DFT results

Q: What does DFT (r2SCAN) give for the copper tin tungsten selenide Cu6SnWSe8 (F-43m)?
A: The directional harmonic mean hole mass ⟨1/m_h*⟩⁻¹ is 0.267 m_0.

Q: What does DFT (PBEsol) give for Ga5ScB2N8 (P3m1) (lattice fixed to that of ScAl5B2N8)?
A: The directional harmonic mean hole mass ⟨1/m_h*⟩⁻¹ is 0.730 m_0.

Task: estimate the HSE12+SOC result for the cesium magnesium iodide CsMg2I5 (C2) (remark: doubtful).
Answer: directional harmonic mean hole mass ⟨1/m_h*⟩⁻¹ 1.235 m_0

Task: estimate the DFT (PBEsol) result for SrCu6F8 (R-3) (+2.25% biaxial strain in the (0001) plane) (remark: doubtful).
Answer: directional harmonic mean hole mass ⟨1/m_h*⟩⁻¹ 5.098 m_0

Task: estimate the rVV10 result for C2H8Cl2N4Te2Zn (P-1) (remark: doubtful).
Answer: directional harmonic mean hole mass ⟨1/m_h*⟩⁻¹ 2.538 m_0

Task: estimate the r2SCAN+D4 result for Lu2CCl2 (R-3m).
Answer: directional harmonic mean hole mass ⟨1/m_h*⟩⁻¹ 1.012 m_0

Task: estimate the DFT (r2SCAN) result for LaScAl2O6 (Imm2).
Answer: directional harmonic mean hole mass ⟨1/m_h*⟩⁻¹ 1.127 m_0

Task: estimate the MGGAC result for zinc-blende aluminum nitride (sheared by +1.5% between the [110] and [001] axes).
Answer: directional harmonic mean hole mass ⟨1/m_h*⟩⁻¹ 0.712 m_0

Task: estimate the DFT (LDA) result for wurtzite-stannite Cu2MgSiS4 (+1.5% isotropic strain within the (100) plane).
Answer: directional harmonic mean hole mass ⟨1/m_h*⟩⁻¹ 0.867 m_0

Q: What does v2-sregTM give for ordered Ti0.5Zr0.5O2 (C2/m) (+3% uniaxial deformation along [001])?
A: The directional harmonic mean hole mass ⟨1/m_h*⟩⁻¹ is 2.283 m_0.

Task: estimate the DFT (PBEsol) result for cubic double perovskite strontium zinc tungstate (remark: doubtful).
Answer: directional harmonic mean hole mass ⟨1/m_h*⟩⁻¹ 0.683 m_0

Task: estimate the GLLB-SC result for V2O5 (vanadia) (P-1).
Answer: directional harmonic mean hole mass ⟨1/m_h*⟩⁻¹ 3.322 m_0

Q: What does DFT (LDA) give for Cs2GeCl3Br (I4mm)?
A: The directional harmonic mean hole mass ⟨1/m_h*⟩⁻¹ is 0.170 m_0.

Q: What does DFT (PBEsol) give for chalcopyrite silver gallium diselenide (sheared by +0.75% between the [110] and [001] axes) (remark: doubtful: the gap is so narrow that the bands may be inverted)?
A: The directional harmonic mean hole mass ⟨1/m_h*⟩⁻¹ is 0.085 m_0.

Q: What does DFT (PBEsol) give for the strontium zirconium titanium oxide Sr3ZrTi2O9 (P-3m1) (lattice fixed to that of Ba3ZrTi2O9) (remark: doubtful)?
A: The directional harmonic mean hole mass ⟨1/m_h*⟩⁻¹ is 1.294 m_0.

Task: estimate the DFT (r2SCAN) result for SbRhF6 (R-3) (remark: doubtful: it relaxed to a cell whose proportions differ from the given one's by over 8%).
Answer: directional harmonic mean hole mass ⟨1/m_h*⟩⁻¹ 3.788 m_0

Q: What does DFT (r2SCAN) give for Ca3WO6 (tricalcium tungstate) (P2_1/c) (+1.5% biaxial (100) strain at constant perpendicular cell length) (remark: doubtful)?
A: The directional harmonic mean hole mass ⟨1/m_h*⟩⁻¹ is 4.268 m_0.

Task: estimate the rev-vdW-DF2 result for CaPbF6 (calcium hexafluoroplumbate) (R-3) (remark: doubtful).
Answer: directional harmonic mean hole mass ⟨1/m_h*⟩⁻¹ 8.920 m_0

Q: What does r2SCAN-L give for B2PAs (R3m) (+1.2% biaxial strain in the (10-10) plane)?
A: The directional harmonic mean hole mass ⟨1/m_h*⟩⁻¹ is 0.261 m_0, the total energy per atom referenced to zero strain is 4.113 meV per atom and the half-trace of the in-plane stress tensor (compression negative) is 4.439 GPa.

Q: What does DFT (LDA) give for zinc-blende cadmium selenide (F-43m)?
A: The directional harmonic mean hole mass ⟨1/m_h*⟩⁻¹ is 0.104 m_0, the polycrystalline shear modulus in the Voigt-Reuss-Hill approximation is 16.12 GPa, the modulus of elasticity (Hill average) is 44.36 GPa, the elastic stiffness coefficient c11 is 71.58 GPa and the elastic stiffness coefficient c12 is 53.46 GPa.
Experimentally, CdSe (F-43m) has a Young's modulus of 53 GPa (film, on GaSb (211)B substrate, nanoindentation). Experimentally, CdSe (P63mc) has a hole mass of 0.6 m_e (density-of-states) and a shear modulus of 15.3 GPa.

Task: estimate the r2SCAN+SOC result for the lithium yttrium arsenide Li3YAs2 (P-3m1) (lattice fixed to that of Li3AcAs2).
Answer: directional harmonic mean hole mass ⟨1/m_h*⟩⁻¹ 0.301 m_0

Q: What does DFT (PBEsol) give for cubic perovskite potassium manganese chloride (P = 4 GPa)?
A: The directional harmonic mean hole mass ⟨1/m_h*⟩⁻¹ is 0.858 m_0 and the highest spin moment of any atom is 4.143 μ_B.
As measured, KMnCl3 (orthorhombic, Pnma) at ambient pressure has an ordered moment of 3.78 μB (for Mn, 1.4 K).

Q: What does DFT (r2SCAN) give for the cadmium gallium tin arsenide CdGa2SnAs4 (I-42m) (remark: doubtful: the gap is so narrow that the bands may be inverted)?
A: The directional harmonic mean hole mass ⟨1/m_h*⟩⁻¹ is 0.049 m_0.

Task: estimate the DFT (LDA) result for the potassium palladium mercury chloride K2PdHg2Cl8 (C2/m) (+3% isotropic strain within the (100) plane) (remark: doubtful: it relaxed to a cell whose proportions differ from the given one's by over 8%).
Answer: directional harmonic mean hole mass ⟨1/m_h*⟩⁻¹ 1.541 m_0, total energy per atom referenced to zero strain 6.804 meV per atom and half-trace of the in-plane stress tensor (compression negative) 1.521 GPa

Task: estimate the DFT (PBEsol) result for Zn3CdSe3Te (R3m) (lattice fixed to that of MgZn3Se3Te).
Answer: directional harmonic mean hole mass ⟨1/m_h*⟩⁻¹ 0.204 m_0

Task: estimate the GLLB-SC result for the beryllium cadmium telluride Be4CdTe5 (P3m1).
Answer: directional harmonic mean hole mass ⟨1/m_h*⟩⁻¹ 0.462 m_0

Task: estimate the DFT (r2SCAN) result for CdCa2PSb (Cmc2_1) (-0.5% uniaxial deformation along [100]).
Answer: directional harmonic mean hole mass ⟨1/m_h*⟩⁻¹ 0.438 m_0, total energy per atom referenced to zero strain 0.214 meV per atom and uniaxial stress (+ tensile, − compressive) -0.438 GPa

Q: What does r2SCAN+D3(BJ) give for K2CdSnCl6 (R3) (on the lattice of K2CdSnBr6)?
A: The directional harmonic mean hole mass ⟨1/m_h*⟩⁻¹ is 1.268 m_0.

Task: estimate the optB88-vdW result for CdZnSnO4 (Pmma) (remark: doubtful).
Answer: directional harmonic mean hole mass ⟨1/m_h*⟩⁻¹ 3.123 m_0

Task: estimate the HSE06+D3 result for CClF3 (R-13) (Cmc2_1) (P = 3 GPa) (remark: doubtful).
Answer: directional harmonic mean hole mass ⟨1/m_h*⟩⁻¹ 5.628 m_0

Task: estimate the GFN1-xTB (tight binding) result for SnSi5C6 (R3) (-1% uniaxial deformation along [0001]).
Answer: directional harmonic mean hole mass ⟨1/m_h*⟩⁻¹ 0.943 m_0, total energy per atom referenced to zero strain 1.492 meV per atom and uniaxial stress (+ tensile, − compressive) -4.135 GPa

Q: What does TASK give for tetragonal scheelite bismuth orthovanadate?
A: The directional harmonic mean hole mass ⟨1/m_h*⟩⁻¹ is 1.209 m_0.